[HSE06+D3(BJ)] C6H14P4O4Te2 in P-1 (remark: doubtful: it includes the strain energy of another functional's geometry): formation energy = -0.10 eV/atom